Computed values

When Mg2SnSiP4 [I-4] is calculated with r2SCAN, the largest longitudinal component of the piezoelectric stress tensor in any direction is 0.19 C/m², the largest longitudinal piezoelectric modulus d is 2.1 pC/N, the largest shear component of the piezoelectric strain tensor is 4.8 pC/N, the magnitude of the hydrostatic piezoelectric coefficient d$_{h}$ is 0.0 pC/N, the piezoelectric voltage constant g$_{33}$ maximized over crystal orientation is 22.9 mV m/N and the largest squared thickness coupling factor is 0.3 %.

We ran r2SCAN on monoclinic Cu2SiS3 [Cc] and found that its largest longitudinal component of the piezoelectric stress tensor in any direction is 0.17 C/m², its largest longitudinal piezoelectric modulus d is 1.3 pC/N, its largest shear component of the piezoelectric strain tensor is 2.0 pC/N, its magnitude of the hydrostatic piezoelectric coefficient d$_{h}$ is 0.9 pC/N, its piezoelectric voltage constant g$_{33}$ maximized over crystal orientation is 16.7 mV m/N and its largest squared thickness coupling factor is 0.2 %.

We ran r2SCAN+U and HSE06 on Mg$_{2}$MnSnO$_{6}$ [R3, #146] and found that its largest longitudinal component of the piezoelectric stress tensor in any direction is 0.39 C/m², its largest longitudinal piezoelectric modulus d is 2.2 pC/N, its largest shear component of the piezoelectric strain tensor is 3.5 pC/N, its magnitude of the hydrostatic piezoelectric coefficient d$_{h}$ is 0.3 pC/N, its piezoelectric voltage constant g$_{33}$ maximized over crystal orientation is 16.6 mV m/N and its largest squared thickness coupling factor is 0.4 %.

We ran r2SCAN+rVV10 and r2SCAN on Ge4SiS6 [Cc] and found that its largest longitudinal component of the piezoelectric stress tensor in any direction is 0.55 C/m², its largest longitudinal piezoelectric modulus d is 25.6 pC/N, its largest shear component of the piezoelectric strain tensor is 36.3 pC/N, its magnitude of the hydrostatic piezoelectric coefficient d$_{h}$ is 13.3 pC/N, its piezoelectric voltage constant g$_{33}$ maximized over crystal orientation is 185 mV m/N and its largest squared thickness coupling factor is 7.0 %.

When Al$_{2}$BiP [I-42d, #122] is calculated with r2SCAN+rVV10 and r2SCAN, the largest longitudinal component of the piezoelectric stress tensor in any direction is 0.13 C/m², the largest longitudinal piezoelectric modulus d is 1.4 pC/N, the largest shear component of the piezoelectric strain tensor is 2.7 pC/N, the magnitude of the hydrostatic piezoelectric coefficient d$_{h}$ is 0.0 pC/N, the piezoelectric voltage constant g$_{33}$ maximized over crystal orientation is 12.0 mV m/N and the largest squared thickness coupling factor is 0.1 %.

We ran r2SCAN+U and HSE06 on Zn$_{2}$FeSbO$_{6}$ [R3, #146] and found that its largest longitudinal component of the piezoelectric stress tensor in any direction is 0.63 C/m², its largest longitudinal piezoelectric modulus d is 3.9 pC/N, its largest shear component of the piezoelectric strain tensor is 5.3 pC/N, its magnitude of the hydrostatic piezoelectric coefficient d$_{h}$ is 0.3 pC/N, its piezoelectric voltage constant g$_{33}$ maximized over crystal orientation is 16.9 mV m/N and its largest squared thickness coupling factor is 0.6 %.

When GaAl4Sb5 [Imm2] is calculated with r2SCAN+rVV10 and r2SCAN, the largest longitudinal component of the piezoelectric stress tensor in any direction is 0.13 C/m², the largest longitudinal piezoelectric modulus d is 1.5 pC/N, the largest shear component of the piezoelectric strain tensor is 2.7 pC/N, the magnitude of the hydrostatic piezoelectric coefficient d$_{h}$ is 0.0 pC/N, the piezoelectric voltage constant g$_{33}$ maximized over crystal orientation is 14.1 mV m/N and the largest squared thickness coupling factor is 0.1 %.

When BeCN$_{2}$ [I-4m2, #119] is calculated with r2SCAN, the largest longitudinal component of the piezoelectric stress tensor in any direction is 0.13 C/m², the largest longitudinal piezoelectric modulus d is 1.5 pC/N, the largest shear component of the piezoelectric strain tensor is 6.0 pC/N, the magnitude of the hydrostatic piezoelectric coefficient d$_{h}$ is 0.0 pC/N, the piezoelectric voltage constant g$_{33}$ maximized over crystal orientation is 27.4 mV m/N and the largest squared thickness coupling factor is 0.2 %.

We ran r2SCAN on Y$_{3}$BO$_{6}$ [Cmc2$_{1}$, #36] and found that its largest longitudinal component of the piezoelectric stress tensor in any direction is 0.93 C/m², its largest longitudinal piezoelectric modulus d is 4.9 pC/N, its largest shear component of the piezoelectric strain tensor is 8.8 pC/N, its magnitude of the hydrostatic piezoelectric coefficient d$_{h}$ is 4.9 pC/N, its piezoelectric voltage constant g$_{33}$ maximized over crystal orientation is 37.9 mV m/N and its largest squared thickness coupling factor is 2.7 %.

We ran r2SCAN on cubic ZnSe and found that its largest longitudinal component of the piezoelectric stress tensor in any direction is 0.00 C/m², its largest longitudinal piezoelectric modulus d is 0.0 pC/N, its largest shear component of the piezoelectric strain tensor is 0.1 pC/N, its magnitude of the hydrostatic piezoelectric coefficient d$_{h}$ is 0.0 pC/N, its piezoelectric voltage constant g$_{33}$ maximized over crystal orientation is 0.5 mV m/N and its largest squared thickness coupling factor is 0.0 %.

When Sr5(BO3)3Cl [C2221] is calculated with r2SCAN, the largest longitudinal component of the piezoelectric stress tensor in any direction is 0.20 C/m², the magnitude of the hydrostatic piezoelectric coefficient d$_{h}$ is 0.0 pC/N, the largest squared thickness coupling factor is 0.4 %, the maximum effective transverse piezoelectric coefficient e$_{31}$,f is 0.64 C/m² and the highest figure of merit for piezoelectric energy harvesting is 4.5 GPa.

We ran r2SCAN and HSE06 on NaGdMgWO6 [P21] and found that its largest longitudinal component of the piezoelectric stress tensor in any direction is 0.75 C/m², its largest longitudinal piezoelectric modulus d is 3.3 pC/N, its largest shear component of the piezoelectric strain tensor is 6.4 pC/N, its magnitude of the hydrostatic piezoelectric coefficient d$_{h}$ is 3.9 pC/N, its piezoelectric voltage constant g$_{33}$ maximized over crystal orientation is 23.5 mV m/N and its largest squared thickness coupling factor is 1.6 %.